DFT results

In5GaP6 (C2), neutral In-on-P antisite (site 1 of 3), 36-atom cell, from the pure elements by DFT (PBEsol) (remark: doubtful: it relaxed to a cell whose proportions differ from the given one's by over 8%) -> defect formation energy 2.8 eV
Sr₂SnS₃(001) surface (C2/c), 11.9 Å thick film by DFT (PBEsol) -> surface energy 0.5 J/m²
SrBeSbH(112̄0) surface (P3m1), 16.8 Å thick film by DFT (LDA) -> computed smallest direct gap 1.495 eV
Ca₃MnCo₂Ru₃P₆ (F222) by SOGGA11 (remark: doubtful: it includes the strain energy of another functional's geometry) -> energy of formation -0.9 eV per atom
Sc₂RhPd(110) surface (P4/mmm), 4.5 Å thick film by DFT (PBEsol) -> density of states within about 0.2 eV of the Fermi level 0.628 states/eV per atom
CuAsO₂ (P1̄), nanosheet, 2-layer slab by r²SCAN+D3(BJ) -> cleavage energy 0.4 J/m²
Ti₃Ir₄In (P4/mmm), germanium atom occupying an indium lattice site (Ge_In), on 1 of 4 sublattice sites by DFT (LDA) (remark: doubtful: it includes the strain energy of another functional's geometry) -> substitution energy -0.4 eV
La2Pt3AgSi4 (P-4m2) by DFT (PBEsol) -> elastic constant C33 224.0 GPa, elastic constant C44 79.43 GPa, Poisson's ratio (Hill average) 0.306